Computed values

RPBE predicts that tantalum vanadium nitride (Ta2VN3) (P-6m2) (remark: doubtful) has an average DOS within approximately ±0.2 eV of the Fermi level of 0.070 states/eV per atom.

DFT (PBE) predicts that titanium tantalum nitride (TiTaN) (P3m1) (at the lattice parameters of TiWN) has an average DOS within approximately ±0.2 eV of the Fermi level of 0.256 states/eV per atom and a mean Fermi velocity ⟨v_F⟩ of 4.025 10⁵ m/s.

PW91 gives D022 titanium trialuminide (I4/mmm) an average DOS within approximately ±0.2 eV of the Fermi level of 0.440 states/eV per atom and a mean Fermi velocity ⟨v_F⟩ of 4.566 10⁵ m/s.

DFT (PBEsol) predicts that LiCu2Si (Fm-3m) (on the lattice of LiCu2Ge) has an average DOS within approximately ±0.2 eV of the Fermi level of 0.235 states/eV per atom and a mean Fermi velocity ⟨v_F⟩ of 10.43 10⁵ m/s.

WC predicts that intermetallic PdAuSn (I4/mmm) has an average DOS within approximately ±0.2 eV of the Fermi level of 0.451 states/eV per atom.

DFT-LDA gives intermetallic Na2AuSn (F-43m) an average DOS within approximately ±0.2 eV of the Fermi level of 0.335 states/eV per atom and a mean Fermi velocity ⟨v_F⟩ of 7.789 10⁵ m/s.

DFT (PBE) predicts that intermetallic NbW3 (Pm-3m) has an average DOS within approximately ±0.2 eV of the Fermi level of 1.476 states/eV per atom and a mean Fermi velocity ⟨v_F⟩ of 3.420 10⁵ m/s.

DFT (PBE) predicts that TaNi2 (I4/mmm) (+2% uniaxial strain along [110], other dimensions held) has an average DOS within approximately ±0.2 eV of the Fermi level of 0.436 states/eV per atom and a mean Fermi velocity ⟨v_F⟩ of 4.178 10⁵ m/s.